Al2GaP3 (P3m1), (11-20) surface, 9.7 Å film
functional: PET-OMAD-S+D3(BJ) (machine-learned potential)
γ_surf: 1.27 J/m^2

alpha-gadolinium metaborate, Y incorporated on the Gd sublattice, 1 in 4
functional: MACE-MPA-0+D3(BJ) (machine-learned potential)
energy of substitution: -0.10 eV

ordered Ba0.25Sr0.75ZrO3 (Pm)
functional: SevenNet-l3i5 (machine-learned potential)
alloy formation enthalpy from the Pnma parent compounds SrZrO3 and BaZrO3: 8.853 meV per atom

ordered Ga0.75Al0.25Sb (Cm)
functional: DFT (PBEsol)
formation energy per atom: -0.11 eV/atom

ordered V6Cd0.5Hg0.5Ge (Fm-3)
functional: DFT (r2SCAN)
remark: doubtful: it includes the strain energy of another functional's geometry
formation energy per atom: -0.02 eV/atom

In2Al2PAs3 (R3m), neutral In-on-P antisite, 32-atom cell, from the pure elements
functional: DFT (LDA)
remark: doubtful
ΔE_f: 2.14 eV

zinc silicate-II
functional: SevenNet-0 (machine-learned potential)
formation energy per atom: -2.06 eV/atom
experiment: Zn2SiO4 (R-3): formation enthalpy -1636.7 kJ/mol (298 K)

TiSi2O6 (C2)
functional: revPBE
volume: 15.9 Å³ per atom

WNbSi4 (Cmmm), (100) surface, 9.1 Å film
functional: DFT (PBEsol)
vacuum work function: 4.24 eV

AlTi4Si3 (Pm)
functional: DFT (LDA)
electronic density of states near the Fermi level (within about 0.4 eV): 0.514 states/eV per atom

ordered Zr0.5Ti0.5GeSi (C2), (100) surface, 6.6 Å film
functional: DFT (PBEsol)
computed band-gap energy: 0.00 eV

Zr2La4SiO12 (R-3)
functional: mBJ
computed band-gap energy: 4.37 eV

germanium telluride, (100) slab, about 12 Å thick, with Cd for the outermost Ge
functional: DFT (LDA)
vacuum work function: 4.87 eV

Ta6CN2 (P-31m)
functional: PET-OMat-S (machine-learned potential)
bulk modulus: 276 GPa

ordered HfTe1.5S1.5, Se incorporated on the S sublattice (next to 2 Hf and 2 Te) in a sheet, 16.7% Se
functional: DFT (r2SCAN)
remark: doubtful: this method may have relaxed the cell to another structure than the given one
electronic density of states near the Fermi level (within about 0.4 eV): 0.157 states/eV per atom

Co (Fm-3m), Ag substituting for Co, 1 in 27
functional: RPBE
electronic density of states near the Fermi level (within about 0.4 eV): 1.080 states/eV per atom
spin polarisation near the Fermi level: -69.23 %
net spin magnetic moment per cell: 42.39 μ_B
maximum site-projected spin moment: 1.704 μ_B